First-principles data

Task: estimate the r2SCAN ΔSCF on r2SCAN+rVV10 geometries result for a surface Co atom (bonded to H and 9 Co, and to O of the adsorbate; 0.1 Å above the adsorbate-free surface's top heavy atom) beside the adsorbed product of the step H2O → OH* + H* (H2O dissociates at a bond to H) on Co(0001) (clean surface) (at a coverage of 1.19/nm²) (remark: its calibration, in a metal, may not carry over; the product may have lower forms; about the mean of a spin-split line).
Answer: core-level Co 2p3/2 binding energy (from the Fermi level, calibrated to one measured line) 778.37 eV